{"compound": "Ga-Zn-O in the amorphous phase (Ga:Zn at. ratio 1:5)", "system": "Zn atom (bonded to 4 O; 2.67 Å from the defect) at interstitial H (charge +1; as a hydroxyl; nearest metals Zn at 2.5 Å, Ga at 2.5 Å, Zn at 2.5 Å, Zn at 2.6 Å and Zn at 2.7 Å)", "method": "r2SCAN", "remark": "not checked against measurements; a learned potential made the glass; without the cell's charged background, about 0.2 eV higher per unit of positive charge; with the core hole its sign may differ", "ΔEB(Zn 1s, initial state) with respect to the pristine-film Zn average [eV]": -0.29, "Zn 1s binding energy shift in the initial-state approximation, relative to the same atom without the defect [eV]": 0.02}
{"compound": "Ga-Zn-O in the amorphous phase (Ga:Zn at. ratio 1:1)", "system": "Zn atom (neighbours O at 1.93, 1.99, 2.01 and 2.05 Å; nearest metal Zn at 3.16 Å; 2.34 Å from the defect) at interstitial H (charge +1; as a hydroxyl; nearest metals Zn at 2.3 Å, Ga at 2.6 Å, Ga at 2.6 Å, Zn at 2.6 Å and Zn at 2.7 Å)", "method": "r2SCAN", "remark": "not checked against measurements; a learned potential made the glass; without the cell's charged background, about 0.2 eV higher per unit of positive charge; with the core hole its sign may differ", "ΔEB(Zn 1s, initial state) with respect to the pristine-film Zn average [eV]": 0.54, "Zn 1s binding energy shift in the initial-state approximation, relative to the same atom without the defect [eV]": 0.52}
{"compound": "amorphous Ga-Zn oxide (Ga:Zn = 2:1)", "system": "Zn atom (bonded to 4 O; 3.68 Å from the defect) at an O vacancy (charge 0; the missing O was bonded to 3 Ga; nearest metals Ga at 1.3 Å, Ga at 1.8 Å, Ga at 2.9 Å, Zn at 3.4 Å and Ga at 3.5 Å)", "method": "r2SCAN", "remark": "not checked against measurements; a learned potential made the glass; includes a lasting rearrangement of the glass; with the core hole its sign may differ", "ΔEB(Zn 1s, initial state) with respect to the pristine-film Zn average [eV]": -0.53, "Zn 1s binding energy shift in the initial-state approximation, relative to the same atom without the defect [eV]": -0.26}
{"compound": "In-Zn-O in the amorphous phase (In:Zn at. ratio 2:1)", "system": "Zn atom (bonded to 4 O; 3.10 Å from the defect) at interstitial H (charge -1; as H on metal; nearest metals In at 1.8 Å, In at 2.1 Å, In at 2.4 Å, Zn at 3.0 Å and Zn at 3.1 Å)", "method": "r2SCAN", "remark": "not checked against measurements; a learned potential made the glass; usually not the lowest form at this charge; without the cell's charged background, about 0.2 eV higher per unit of positive charge; with the core hole its sign may differ", "ΔEB(Zn 1s, initial state) with respect to the pristine-film Zn average [eV]": 0.15, "Zn 1s binding energy shift in the initial-state approximation, relative to the same atom without the defect [eV]": -0.13}
{"compound": "amorphous In-Zn oxide (In:Zn = 1:5)", "system": "Zn atom (bonded to 4 O; 3.08 Å from the defect) at interstitial H (charge -1; as a hydroxyl; nearest metals Zn at 2.4 Å, Zn at 2.6 Å, Zn at 2.7 Å, Zn at 2.9 Å and Zn at 3.0 Å)", "method": "r2SCAN", "remark": "not checked against measurements; a learned potential made the glass; it may ionize in a larger cell; metals trap two of the electrons, and in HSE06 such forms are almost never as stable as charge +1; without the cell's charged background, about 0.2 eV higher per unit of positive charge; with the core hole its sign may differ", "ΔEB(Zn 1s, initial state) with respect to the pristine-film Zn average [eV]": -0.01, "Zn 1s binding energy shift in the initial-state approximation, relative to the same atom without the defect [eV]": 0.01}
{"compound": "In-Ga-Zn oxide (amorphous, 1:1:2 metal atomic ratio)", "system": "Zn atom (bonded to 4 O and 1 H; to 4 O without the defect; 2.18 Å from the defect) at interstitial H (charge -1; as H on metal; nearest metals Ga at 1.7 Å, Zn at 2.2 Å, In at 2.2 Å, Zn at 2.8 Å and In at 3.1 Å)", "method": "r2SCAN", "remark": "not checked against measurements; a learned potential made the glass; usually not the lowest form at this charge; without the cell's charged background, about 0.2 eV higher per unit of positive charge; with the core hole its sign may differ", "ΔEB(Zn 1s, initial state) with respect to the pristine-film Zn average [eV]": -0.01, "Zn 1s binding energy shift in the initial-state approximation, relative to the same atom without the defect [eV]": 0.16}
{"compound": "Ga-Zn-O in the amorphous phase (Ga:Zn at. ratio 1:2)", "system": "Zn atom (bonded to 5 O; 3.12 Å from the defect) at an O vacancy holding two H (charge 0; as two H on metals; the missing O was bonded to 1 Ga and 3 Zn; nearest metals Zn at 2.0 Å, Ga at 2.2 Å, Zn at 2.3 Å, Zn at 2.3 Å and Ga at 3.3 Å)", "method": "r2SCAN", "remark": "not checked against measurements; a learned potential made the glass; with the core hole its sign may differ", "ΔEB(Zn 1s, initial state) with respect to the pristine-film Zn average [eV]": -0.56, "Zn 1s binding energy shift in the initial-state approximation, relative to the same atom without the defect [eV]": 0.01}
{"compound": "amorphous In-Zn oxide (In:Zn = 1:3)", "system": "Zn atom (bonded to 4 O; 3.99 Å from the defect) (the lower in shift of 2 such) at an O vacancy with one H 3.0 Å away (charge -1; as H on metal; the missing O was bonded to 1 In and 3 Zn; the metals nearest to the vacant site are Zn at 1.4 Å, Zn at 1.5 Å, In at 2.1 Å, Zn at 2.5 Å and Zn at 3.2 Å)", "method": "r2SCAN", "remark": "not checked against measurements; a learned potential made the glass; it may ionize in a larger cell; metals trap two of the electrons, and in HSE06 such forms are almost never as stable as charge +1; without the cell's charged background, about 0.2 eV higher per unit of positive charge; with the core hole its sign may differ", "ΔEB(Zn 1s, initial state) with respect to the pristine-film Zn average [eV]": -0.01, "Zn 1s binding energy shift in the initial-state approximation, relative to the same atom without the defect [eV]": 0.01}
{"compound": "In-Ga-Zn oxide (amorphous, 5:1:6 metal atomic ratio)", "system": "Zn atom (with a share of the trapped electrons; neighbours O at 1.97, 2.01 and 2.16 Å; nearest metal In at 2.71 Å; 1.57 Å from the defect) at an O vacancy (charge 0; the missing O was bonded to 3 In and 1 Zn; nearest metals Zn at 1.6 Å, In at 2.1 Å, In at 2.3 Å, In at 2.8 Å and In at 2.9 Å)", "method": "r2SCAN", "remark": "not checked against measurements; a learned potential made the glass; with the core hole its sign may differ", "ΔEB(Zn 1s, initial state) with respect to the pristine-film Zn average [eV]": 1.05, "Zn 1s binding energy shift in the initial-state approximation, relative to the same atom without the defect [eV]": 0.80}
{"compound": "In-Zn-O in the amorphous phase (In:Zn at. ratio 1:2)", "system": "Zn atom (bonded to 3 O; to 4 O without the defect; 3.38 Å from the defect) at an O vacancy holding one H (charge -1; as H on metal; the missing O was bonded to 4 Zn; nearest metals Zn at 1.7 Å, Zn at 1.8 Å, Zn at 2.3 Å, Zn at 3.2 Å and Zn at 3.4 Å)", "method": "r2SCAN", "remark": "not checked against measurements; a learned potential made the glass; it may ionize in a larger cell; metals trap two of the electrons, and in HSE06 such forms are almost never as stable as charge +1; includes a lasting rearrangement of the glass; without the cell's charged background, about 0.2 eV higher per unit of positive charge; with the core hole its sign may differ", "ΔEB(Zn 1s, initial state) with respect to the pristine-film Zn average [eV]": 0.81, "Zn 1s binding energy shift in the initial-state approximation, relative to the same atom without the defect [eV]": 0.73}
{"compound": "In-Ga-Zn oxide (amorphous, 2:3:1 metal atomic ratio)", "system": "Zn atom (bonded to 4 O; 3.71 Å from the defect) at an O vacancy (charge 0; the missing O was bonded to 1 In and 2 Ga; nearest metals Ga at 1.6 Å, In at 1.7 Å, Ga at 2.8 Å, Ga at 3.2 Å and Ga at 3.6 Å)", "method": "r2SCAN", "remark": "not checked against measurements; a learned potential made the glass; includes a lasting rearrangement of the glass; with the core hole its sign may differ", "ΔEB(Zn 1s, initial state) with respect to the pristine-film Zn average [eV]": -0.30, "Zn 1s binding energy shift in the initial-state approximation, relative to the same atom without the defect [eV]": -0.23}
{"compound": "In-Ga-Zn oxide (amorphous, 1:1:4 metal atomic ratio)", "system": "Zn atom (bonded to 4 O; 3.02 Å from the defect) at an O vacancy (charge 0; the missing O was bonded to 4 Zn; nearest metals Zn at 1.6 Å, Zn at 1.9 Å, Zn at 1.9 Å, Zn at 3.0 Å and In at 3.6 Å)", "method": "r2SCAN", "remark": "not checked against measurements; a learned potential made the glass; with the core hole its sign may differ", "ΔEB(Zn 1s, initial state) with respect to the pristine-film Zn average [eV]": -0.09, "Zn 1s binding energy shift in the initial-state approximation, relative to the same atom without the defect [eV]": -0.03}
{"compound": "In-Ga-Zn oxide (amorphous, 2:1:3 metal atomic ratio)", "system": "Zn atom (bonded to 5 O; 3.17 Å from the defect) at interstitial H (charge -1; as H on metal; nearest metals In at 1.8 Å, Ga at 1.9 Å, Zn at 2.5 Å, Zn at 3.2 Å and In at 3.3 Å)", "method": "r2SCAN", "remark": "not checked against measurements; a learned potential made the glass; usually not the lowest form at this charge; includes a lasting rearrangement of the glass; without the cell's charged background, about 0.2 eV higher per unit of positive charge; with the core hole its sign may differ", "ΔEB(Zn 1s, initial state) with respect to the pristine-film Zn average [eV]": 0.11, "Zn 1s binding energy shift in the initial-state approximation, relative to the same atom without the defect [eV]": -0.04}
{"compound": "In-Ga-Zn oxide (amorphous, 1:3:2 metal atomic ratio)", "system": "Zn atom (bonded to 4 O; 3.84 Å from the defect) at an O vacancy holding one H (charge +1; as H on metal; the missing O was bonded to 2 Ga and 2 Zn; nearest metals Zn at 1.7 Å, Ga at 1.9 Å, Ga at 2.3 Å, Zn at 2.4 Å and Ga at 3.4 Å)", "method": "r2SCAN", "remark": "not checked against measurements; a learned potential made the glass; without the cell's charged background, about 0.2 eV higher per unit of positive charge; with the core hole its sign may differ", "ΔEB(Zn 1s, initial state) with respect to the pristine-film Zn average [eV]": 0.15, "Zn 1s binding energy shift in the initial-state approximation, relative to the same atom without the defect [eV]": -0.10}
{"compound": "a-InGaZnO₄ model prepared by cooling at 270 K/ps", "system": "Zn atom (bonded to 4 O; 3.86 Å from the defect) at two interstitial H from a split H2 (charge 0; as one H on metal and a hydroxyl; the metals nearest to either H are Zn at 1.7 Å, In at 2.1 Å, Zn at 2.5 Å, Zn at 2.5 Å and In at 2.7 Å)", "method": "r2SCAN", "remark": "not checked against measurements; a learned potential made the glass; with the core hole its sign may differ", "ΔEB(Zn 1s, initial state) with respect to the pristine-film Zn average [eV]": 0.37, "Zn 1s binding energy shift in the initial-state approximation, relative to the same atom without the defect [eV]": 0.08}